According to HSE06 + spin-orbit coupling, holes in the valence band of calcio-olivine (C2S) has a Seebeck coefficient at 600 K (doping 1e+18 per cm³) of 778 μV/K, a Seebeck coefficient at 600 K (doping 1e+19 per cm³) of 579 μV/K, a Seebeck coefficient at 600 K (doping 1e+20 per cm³) of 381 μV/K and a Seebeck coefficient at 600 K (doping 1e+21 per cm³) of 185 μV/K.
At the r2SCAN + spin-orbit coupling level, electron transport in rhombohedral InBi3S6 (R3m) (remark: The undoped crystal's own electrons and holes change the coefficient by 10 μV/K or more up to 10¹⁸ per cm³ at 900 K, and the second set's often at heavier doping and lower temperature too. Those values hang on the gap, and on giving electrons and holes the same relaxation time. r2SCAN usually makes a gap too narrow. HSE06 gives these bands a gap of 0.81 eV) shows a Seebeck coefficient at 600 K (doping 1e+18 per cm³) of -440 μV/K, a Seebeck coefficient at 600 K (doping 1e+19 per cm³) of -251 μV/K and a Seebeck coefficient at 600 K (doping 1e+20 per cm³) of -80 μV/K.